Computed values

Task: estimate the rev-vdW-DF2 result for the reaction I2* → 2 I* on Al-terminated γ-TiAl(110) (remark: the saddle is mainly another motion than the bond's breaking).
Answer: I-I distance in the transition state (breaking bond) 3.02 Å, magnitude of the transition state's imaginary frequency (rigid slab) 42 cm-1, net Bader charge on the adsorbate in the transition state -0.72 e and zero-point correction to the forward barrier 0.00 eV